r²SCAN predicts that V₅CrRu₄ (P4/mmm, no. 123) has a volume of 13 Å³ per atom.

PET-MAD-S 1.6+D3(BJ) (machine-learned potential) predicts that hexagonal close-packed Ar has a bulk modulus of 3 GPa. Measurements on Ar (solid, Fm-3m) find a bulk modulus of 2.83 GPa.

rev-vdW-DF2 predicts that HgN3 (P21/c) (at 1 GPa) has a volume of 16 Å³ per atom.

r²SCAN predicts that 8H-ZnS (+1.2% biaxial strain in the (11-20) plane) has a calculated band gap of 2.6 eV. As measured, unstrained ZnS (8H, P63mc) has a band gap of 3.83 eV.

GGA-PBEsol predicts that Pt₃AgCd₂ (P4/mmm, no. 123) has an elastic constant C33 of 217.9 GPa, an elastic constant C44 of 75.49 GPa, a Poisson's ratio (Hill average) of 0.358, a longitudinal speed of sound in a polycrystal of 4.022 km/s, a transverse speed of sound in a polycrystal of 1.893 km/s and an elastic Debye temperature of 249.9 K.

r2SCAN+D3(BJ) predicts that NbCl₅ (P6₃/mmc, no. 194) has a calculated smallest direct gap of 3.022 eV. As measured, NbCl5 (C2/m) has a band gap of 2.7 eV.

HSE gives La3Pd4Hg4 (Immm) a formation energy of -0.8 eV per atom.

optB88-vdW gives Zr₃Ge (Pm3̄n, no. 223) a formation energy of -0.4 eV per atom.